DFT results

tetragonal SrHfO3 (I4/mcm) was studied in PET-OMAD-S+D3(BJ) (machine-learned potential), where its cell volume per atom equals 13.2 Å3/atom.
Within r2SCAN0, AlB₂N₃ (P3m1) is found to have a cell volume per atom of 7.3 Å3/atom.